Computed values

HfTiNi2Ge4 (P4mm) by r²SCAN → volume 15.1 Å³ per atom
Li3MnPu2S6 (C2/m) by r²SCAN → energy of formation -1.66 eV per atom
Rb2Sr2TeO6 (C2/m) by r²SCAN shifted to the HSE06 gap → refractive index at long wavelengths 1.70, electronic permittivity 2.87, refractive index at 589 nm 1.72, birefringence at long wavelengths 0.036, birefringence at 589 nm 0.038, Abbe number 40
YMg2Zn (Cmcm) by r²SCAN → bulk modulus 53 GPa